Ba2MgTeO6 [Fm-3m]
functional: HSE06 hybrid DFT
calculated E_g (direct): 3.94 eV
calculated band gap in the presence of spin-orbit coupling: 3.94 eV
calculated minimum vertical band gap in the presence of SOC: 3.94 eV

monoclinic ordered CaZr0.5Ti0.5O3 [P21/c]
functional: HSE06 hybrid DFT
calculated E_g (direct): 4.58 eV
calculated band gap in the presence of spin-orbit coupling: 4.57 eV

orthorhombic GeK2O4Zn [Pca21]
functional: r2SCAN meta-GGA
calculated E_g (direct): 3.68 eV

monoclinic Li2P2S6 [C2/m]
functional: HSE06 hybrid DFT
calculated E_g (direct): 3.24 eV
calculated band gap in the presence of spin-orbit coupling: 2.87 eV

tetragonal IrLi4O5 [I4/m]
functional: HSE06 hybrid DFT
calculated E_g (direct): 1.89 eV

monoclinic NaO8S2Tl [C2/m]
functional: HSE06 hybrid DFT
calculated E_g (direct): 3.77 eV
calculated band gap in the presence of spin-orbit coupling: 3.73 eV
calculated minimum vertical band gap in the presence of SOC: 3.78 eV

monoclinic Br6Cs3Mo [P21/c]
functional: r2SCAN+U+rVV10
calculated E_g (direct): 3.43 eV

rhombohedral HgI6K2Pa [R3]
functional: HSE06 hybrid DFT
calculated E_g (direct): 3.18 eV

Ba2PaScAs4 [P2/m]
functional: r2SCAN+rVV10
calculated E_g (direct): 0.37 eV
calculated band gap in the presence of spin-orbit coupling: 0.20 eV

monoclinic MnO6PaPt [C2/c]
functional: HSE06 hybrid DFT
calculated E_g (direct): 2.26 eV
calculated band gap in the presence of spin-orbit coupling: 1.95 eV

triclinic Cs4Ge2O7Zn [P-1]
functional: r2SCAN meta-GGA
calculated E_g (direct): 3.09 eV

orthorhombic F7HfKPd [Pnna]
functional: HSE06 hybrid DFT
calculated E_g (direct): 4.09 eV

triclinic Ba2O9P2Te [P-1]
functional: HSE06 hybrid DFT
calculated E_g (direct): 5.18 eV
calculated band gap in the presence of spin-orbit coupling: 5.12 eV
calculated minimum vertical band gap in the presence of SOC: 5.15 eV

tetragonal CaF8K2Th [I-4m2]
functional: r2SCAN meta-GGA
calculated E_g (direct): 7.55 eV
calculated band gap in the presence of spin-orbit coupling: 7.54 eV

orthorhombic AgKO2Rb2 [Pnnm]
functional: HSE06 hybrid DFT
calculated E_g (direct): 3.11 eV
calculated band gap in the presence of spin-orbit coupling: 2.98 eV

Y6WO12 [R-3]
functional: GW (G0W0@r2SCAN)
calculated E_g (direct): 5.26 eV
renormalisation factor Z at the valence-band maximum: 0.77
quasiparticle weight at the conduction band minimum: 0.79
calculated band gap in the presence of spin-orbit coupling: 5.11 eV
calculated minimum vertical band gap in the presence of SOC: 5.15 eV